DFT results

| compound | case | functional | remark | log10 of the reverse-reaction rate per second with zero-point vibrational energy correction, 125 °C | log10 of the reverse-reaction rate per second with zero-point vibrational energy correction, 400 °C |
|---|---|---|---|---|---|
| a regular O atom near the interface of amorphous SiO2 on amorphous InGaZnO4 | 3.0 Å into the amorphous SiO2 from interface 2, total charge +1, reaction: O-H → H on another O, sought towards the channel's middle | HISS + transition-state theory with a kT/h prefactor | one path at one site in one model; not checked against measurements | 9.8 | 11.3 |
| trivalent silicon defect bonded to three carbon atoms near the interface of SiO2 on the polar faces of 4H-SiC | 0.8 Å into the 4H-SiC from interface 1, the Si face, (0001), of 4H-SiC against SiO2, total charge 0, reaction: Si• + NH3 → Si-NH2 + H | r2SCAN + transition-state theory with a kT/h prefactor | one path at one site in one model; an end point may not be fully relaxed; more than one step, with one saddle converged; not checked against measurements | 7.7 | 10.0 |
| an N dangling bond (backed by two Si) near the interface of nitrided SiO2 on Si(001) | 1.9 Å into the amorphous SiO2 from interface 2, total charge -1, reaction: N-H → bare N + H in a nearby bond | HISS + transition-state theory with a kT/h prefactor | one path at one site in one model; the products have a lower arrangement; not checked against measurements | 10.3 | 11.6 |
| O vacancy near the SiO2/strained-Si0.75Ge0.25(001) interface, strain set by Si | 2.0 Å into the amorphous SiO2 from interface 1, total charge 0, reaction: Si-Si + H2 → Si-H + H-Si | r2SCAN+rVV10 + transition-state theory with a kT/h prefactor | one path at one site in one model; may include a change elsewhere in the stack; not checked against measurements | -15.1 | -3.4 |